PET-OMat-S (machine-learned potential) run on WMo [P42/mmc] finished: volume = 16.2 Å³/atom
SevenNet-0+D3(BJ) (machine-learned potential) run on MgCa2TeO6 [C2/m] finished: formation energy = -2.47 eV/atom